crystal  symmetry  method  remark  result
Bi3SbTe4I4  P3m1  r2SCAN+D3(BJ)  -  direction-averaged hole mass m$_{h}$ (harmonic mean) 0.839 m_0; highest Γ-point phonon frequency of the simulation cell 162.6 cm-1; excess enthalpy over a mechanical mixture of P3m1 BiTeI and P3m1 SbTeI -0.629 meV/atom
tetragonal CsI$_{2}$Li  P4/nmm, no. 129  PBEsol  -  direction-averaged hole mass m$_{h}$ (harmonic mean) 0.608 m_0; Hill shear modulus 3.74 GPa; Young's modulus E in the Hill approximation 10.21 GPa; stiffness matrix element C11 18.99 GPa; stiffness matrix element C12 18.53 GPa
KRhS2  P-3m1  TASK  -  direction-averaged hole mass m$_{h}$ (harmonic mean) 1.350 m_0
rhombohedral Al$_{3}$O$_{7}$P  R3m, no. 160  r2SCAN+rVV10  -  direction-averaged hole mass m$_{h}$ (harmonic mean) 2.723 m_0
orthorhombic In$_{4}$S$_{4}$SeTe  Imm2, no. 44  PBEsol  doubtful  direction-averaged hole mass m$_{h}$ (harmonic mean) 2.954 m_0
rhombohedral C$_{5}$Si$_{4}$Ti  R3m, no. 160  r²SCAN  -  direction-averaged hole mass m$_{h}$ (harmonic mean) 0.706 m_0
monoclinic scandium(III) phosphate (ScPO$_{4}$)  P2/c, no. 13  vdW-DF  -  direction-averaged hole mass m$_{h}$ (harmonic mean) 1.937 m_0
trigonal H$_{2}$SeSr$_{2}$  P$\bar{3}$m1, no. 164  r²SCAN  -  direction-averaged hole mass m$_{h}$ (harmonic mean) 0.568 m_0
half-Heusler IrSnTa  -  WC  -  direction-averaged hole mass m$_{h}$ (harmonic mean) 0.697 m_0
monoclinic Ga$_{2}$Li$_{2}$SSe$_{3}$  C2, no. 5  rev-vdW-DF2  -  direction-averaged hole mass m$_{h}$ (harmonic mean) 0.464 m_0; excess enthalpy over a mechanical mixture of I$\bar{4}$2d LiGaS$_{2}$ and I$\bar{4}$2d LiGaSe$_{2}$ 2.630 meV/atom
tetragonal CuInSiTe$_{4}$  I$\bar{4}$, no. 82  v2-sregTM  -  direction-averaged hole mass m$_{h}$ (harmonic mean) 0.283 m_0
rhombohedral Br$_{2}$CsIn  R$\bar{3}$m, no. 166  LDA  doubtful  direction-averaged hole mass m$_{h}$ (harmonic mean) 1.449 m_0
monoclinic Pb$_{2}$S$_{3}$Se  Pm, no. 6  GLLB-SC  -  direction-averaged hole mass m$_{h}$ (harmonic mean) 0.392 m_0
orthorhombic Al$_{4}$As$_{4}$GaP  Imm2, no. 44  LDA  -  direction-averaged hole mass m$_{h}$ (harmonic mean) 0.232 m_0; Hill shear modulus 44.80 GPa; Young's modulus E in the Hill approximation 112.5 GPa; Voigt-Reuss-Hill Poisson ratio ν$_{VRH}$ 0.256; empirically estimated Vickers hardness 6.764 GPa
monoclinic AlB$_{2}$N$_{4}$Sc  Pm, no. 6  AM05  -  direction-averaged hole mass m$_{h}$ (harmonic mean) 1.295 m_0
orthorhombic lanthanum lutetium oxide (LaLuO$_{3}$)  Pmn2$_{1}$, no. 31  MVS  -  direction-averaged hole mass m$_{h}$ (harmonic mean) 3.402 m_0